DFT results

Calculations on BaCoO6W in C2, no. 5 with r²SCAN+U yield a largest spin moment within a sphere of 1.00 μB. Calculations on La2MgSi3Zn4 in P-4m2, no. 115 with DFT-r2SCAN (remark: metallic, and in good metals electrons carry most of the heat) yield a bulk over shear modulus of 1.55, a longitudinal sound speed of 5.19 km/s, a transverse sound speed of 3.05 km/s, a mean sound speed of 3.39 km/s, a Debye temperature of 376 K and a minimum lattice thermal conductivity of 0.88 W/(m K). With DFT-r2SCAN, we obtain for CoIr in C2/m, no. 12 an interband ε2 (3 eV) of 24 and an interband ε2 (5 eV) of 8.2. With DFT-HSE06, we obtain for C6H6I2N2O in P-1 a calculated least direct gap of 3.05 eV, a calculated band gap with spin-orbit coupling of 2.71 eV and a calculated least direct gap with spin-orbit coupling of 2.81 eV. Calculations on MoVZr in Imma, no. 74 with DFT-r2SCAN yield an interband ε2 (3 eV) of 21 and an interband ε2 (5 eV) of 12. Calculations on C10H14F3NO3S in P2_1, no. 4 with r²SCAN+rVV10 shifted to the HSE06 gap yield a refractive index at long wavelengths of 1.60, an electronic permittivity of 2.55, a refractive index at 589 nm of 1.62, a birefringence at long wavelengths of 0.111, a birefringence at 589 nm of 0.124 and a Abbe number of 45. With DFT-r2SCAN, we obtain for YCo2RuGa4 in R-3m a field gradient Vzz (Y) of -0.17 ×10²¹ V/m², a field gradient's asymmetry (Y) of 0.11, a field gradient Vzz (Co) of -0.10 ×10²¹ V/m², a field gradient's asymmetry (Co) of 1, a quadrupole coupling size (Co) of 0.970 MHz and a highest NQR line (Co) of 0.186 MHz. With DFT-r2SCAN, we obtain for CSiTi3 in Cmcm, no. 63 a states at the Fermi level per eV per atom of its element (Ti 3d) of 0.89, a states at the Fermi level per eV per atom of its element (Si 3p) of 0.15 and a states at the Fermi level per eV per atom of its element (C 2p) of 0.059.